First-principles data

At the DFT (r2SCAN) level, V substituting for Ru at the (110) antiphase boundary in RuAl in Pm-3m (with a shift of 1/2[1-11], after sliding sideways from the ideal structure) shows a V_rel (far from the fault) of 3.0 Å³.